First-principles data

[hybrid DFT (HSE06)] monoclinic Ti2MoC (No. 12), keeping the Ti2NbC lattice: lowest zone-centre optic mode frequency (negative when imaginary) = 92.10 1/cm
[DFT (r2SCAN)] tetragonal MgHgC4N4S4 (No. 82): lowest zone-centre optic mode frequency (negative when imaginary) = 34.36 1/cm
[r2SCAN+SOC] tetragonal O (No. 136), pressurized to 1.5 GPa: magnetization M = 1.00 Bohr magnetons per atom
[SOGGA] hexagonal Zn3SeTe2 (No. 186) (remark: without LO-TO splitting): highest-frequency Γ mode without LO–TO splitting = 233 1/cm